Calculated properties

At the DFT-PBEsol level, intermetallic TaNbMo [No. 74] (remark: without LO-TO splitting) shows a highest-frequency Γ mode without LO–TO splitting of 374 1/cm.
According to DFT-r2SCAN, Na2HgSnS3Te [Cm] (remark: without LO-TO splitting) has a highest-frequency Γ mode without LO–TO splitting of 345 1/cm.